Calculated properties

ScFe4Al (F-43m) was studied in r2SCAN, where its V_zz(Sc) equals 0.00 ×10²¹ V/m², its V_zz(Fe) equals -7.98 ×10²¹ V/m², its quadrupole asymmetry parameter for iron equals 0.00 and its V_zz(Al) equals 0.00 ×10²¹ V/m².
MgTi₄ (Immm) was studied in r2SCAN, where its V_zz(Mg) equals 1.34 ×10²¹ V/m², its quadrupole asymmetry parameter for magnesium equals 0.08, its unsigned quadrupole coupling constant (QCC) of Mg equals 6.45 MHz and its highest Mg NQR frequency equals 1.93 MHz.
Within r2SCAN, SrMg₅Zn₂ (Immm) is found to have a V_zz(Sr) of 4.08 ×10²¹ V/m², a quadrupole asymmetry parameter for strontium of 0.13, an unsigned quadrupole coupling constant (QCC) of Sr of 30.1 MHz, a highest Sr NQR frequency of 5.01 MHz, a V_zz(Zn) of 1.46 ×10²¹ V/m² and a quadrupole asymmetry parameter for zinc of 0.34.
Within r2SCAN, Hf2ZrNiPd3As4 (Pm) is found to have a V_zz(Zr) of -4.24 ×10²¹ V/m², a quadrupole asymmetry parameter for zirconium of 0.37, an unsigned quadrupole coupling constant (QCC) of Zr of 18.0 MHz, a highest Zr NQR frequency of 5.27 MHz, a V_zz(Ni) of -2.12 ×10²¹ V/m² and a quadrupole asymmetry parameter for nickel of 0.46.
YAu₃ (Pmmn) was studied in r2SCAN, where its V_zz(Y) equals -1.35 ×10²¹ V/m² and its quadrupole asymmetry parameter for yttrium equals 0.86.
Within r2SCAN, ZrCuGaGe (P4/nmm) is found to have a V_zz(Zr) of 1.42 ×10²¹ V/m², a quadrupole asymmetry parameter for zirconium of 0.00, an unsigned quadrupole coupling constant (QCC) of Zr of 6.04 MHz, a highest Zr NQR frequency of 1.81 MHz, a V_zz(Cu) of 0.00 ×10²¹ V/m² and a V_zz(Ga) of -3.59 ×10²¹ V/m².
Na₂Hg₃S₄ (Pbca) was studied in r2SCAN, where its V_zz(Na) equals 0.67 ×10²¹ V/m², its quadrupole asymmetry parameter for sodium equals 0.13, its unsigned quadrupole coupling constant (QCC) of Na equals 1.67 MHz and its highest Na NQR frequency equals 0.839 MHz.
Sr5Cr3O12Cl (P63) was studied in r2SCAN+U, where its V_zz(Cr) equals -7.98 ×10²¹ V/m², its quadrupole asymmetry parameter for chromium equals 0.96, its unsigned quadrupole coupling constant (QCC) of Cr equals 28.9 MHz, its highest Cr NQR frequency equals 16.5 MHz, its V_zz(Cl) equals 2.75 ×10²¹ V/m² and its quadrupole asymmetry parameter for chlorine equals 0.00.
AgNi(O₂)₂ (P1̄) was studied in r2SCAN+U, where its V_zz(Ag) equals -3.18 ×10²¹ V/m², its quadrupole asymmetry parameter for silver equals 0.29, its V_zz(Ni) equals -1.70 ×10²¹ V/m², its quadrupole asymmetry parameter for nickel equals 0.27, its unsigned quadrupole coupling constant (QCC) of Ni equals 6.65 MHz and its highest Ni NQR frequency equals 3.36 MHz.
Co₂PaOsO₈ (Cmmm) was studied in r2SCAN+U, where its V_zz(Co) equals -9.29 ×10²¹ V/m², its quadrupole asymmetry parameter for cobalt equals 0.44, its unsigned quadrupole coupling constant (QCC) of Co equals 94.3 MHz and its highest Co NQR frequency equals 19.8 MHz.
Within r2SCAN, YScTi₂Ge₂ (P4mm) is found to have a V_zz(Ti) of -0.32 ×10²¹ V/m², a quadrupole asymmetry parameter for titanium of 0.22, an unsigned quadrupole coupling constant (QCC) of Ti of 1.91 MHz and a highest Ti NQR frequency of 0.408 MHz.
Within r2SCAN+rVV10, C₁₅H₁₃N₃O₂S (P1̄) is found to have a V_zz(S) of 2.05 ×10²¹ V/m², a quadrupole asymmetry parameter for sulfur of 0.80, an unsigned quadrupole coupling constant (QCC) of S of 3.44 MHz and a highest S NQR frequency of 1.90 MHz.